With PBE0-D3(BJ), we obtain for the gas-phase reaction B(NMe2)2(OH) → B(NMe2)2 + OH (remark: not checked against measurements) a bond dissociation enthalpy at 298 K of 568.5 kJ/mol and a reaction entropy at 298 K and 1 bar of 163 J/(mol K).
With HSE06 (partly with r2SCAN force constants) + T-matrix and Boltzmann transport, we obtain for an As dopant on an O site in beta-Ga2O3 (three-coordinate oxygen site (two Ga_tet neighbors), defect charge -1, As relaxed off-center, electron–phonon scattering not included, 1 × 10²⁰ defects per cm³, isotropic average) (remark: the same calculation in r2SCAN missed its lab check on dopants that give free carriers) a phonon thermal conductivity at room temperature with the defect's mass mismatch but unchanged force constants of 15.4 W/(m·K).